First-principles data

| Formula | Symmetry | Case | Method | Remark | Result |
|---|---|---|---|---|---|
| 4H-SiC | - | carbon vacancy next to silicon-site germanium, on a hexagonal Si lattice site and a quasi-cubic C lattice site, total spin moment 1 μB in the +1 charge state and 0 μB in the 0 charge state | HSE06 | such values missed their lab check | E$_{rel}$ (q = +1, from the q = 0 geometry) 0.67 eV; Huang–Rhys factor in charge state +1, starting from the geometry of charge state 0 18; 1D effective phonon energy ħΩ, charge +1, +1/0 CCD 35 meV; E$_{rel}$ (q = 0, from the q = +1 geometry) 0.64 eV; Huang–Rhys factor in charge state 0, starting from the geometry of charge state +1 16; 1D effective phonon energy ħΩ, charge 0, +1/0 CCD 37 meV |
| diamond-cubic Ge | Fd-3m | In on Ge's site next to a vacancy of Ge, net spin 1 μB at charge 0 and 0 μB at charge -1 | HISS | it has rearranged away from the named sites; the spin is unsure; such values missed their lab check | E$_{rel}$ (q = 0, from the q = -1 geometry) 0.03 eV; Huang–Rhys factor in charge state 0, starting from the geometry of charge state -1 1.7; 1D effective phonon energy ħΩ, charge 0, 0/-1 CCD 17 meV; E$_{rel}$ (q = -1, from the q = 0 geometry) 0.03 eV; Huang–Rhys factor in charge state -1, starting from the geometry of charge state 0 1.7; 1D effective phonon energy ħΩ, charge -1, 0/-1 CCD 17 meV |
| fluorite CaF$_2$ | - | calcium-site yttrium, net magnetization 1 μB (q = 0), 0 μB (q = -1), metastable geometry for q = -1 | HISS | one charge is never the lowest (negative U); one charge would lose its carrier to a band; such values missed their lab check | E$_{rel}$ (q = 0, from the q = -1 geometry) 1.56 eV; Huang–Rhys factor in charge state 0, starting from the geometry of charge state -1 40; 1D effective phonon energy ħΩ, charge 0, 0/-1 CCD 33 meV; 1D effective phonon energy ħΩ, charge -1, 0/-1 CCD 36 meV; PL FWHM (0 K, hole capture, initial charge -1) 0.63 eV |
| hafnon (HfSiO$_4$) | - | hafnium-site copper, spin magnetic moments of 3 and 2 μB in charge states 0 and -1, respectively | HSE06 | the same atoms are lower as another defect; the spin is unsure; such values missed their lab check | E$_{rel}$ (q = 0, from the q = -1 geometry) 0.83 eV; Huang–Rhys factor in charge state 0, starting from the geometry of charge state -1 21; 1D effective phonon energy ħΩ, charge 0, 0/-1 CCD 30 meV; E$_{rel}$ (q = -1, from the q = 0 geometry) 1.26 eV; Huang–Rhys factor in charge state -1, starting from the geometry of charge state 0 29; 1D effective phonon energy ħΩ, charge -1, 0/-1 CCD 37 meV |